Calculated properties

Task: estimate the r2SCAN meta-GGA result for Ag segregant at the Al-terminated Rh(111)/α-Al2O3(0001) coincidence interface (area per solute 0.75 nm², supercell with 3:1 surface cells, rotation angle 30°, in-plane strains in Al2O3 of -2.2% and -2.2%) (remark: not checked against measurements; an idealized interface, with no sites tried inside the Al2O3; the cell's two interfaces act on each other across the thin layer; the host has moments that may be an artifact).
Answer: segregation energy from a substitutional site in bulk Rh (negative if bound) (most stable site) -0.35 eV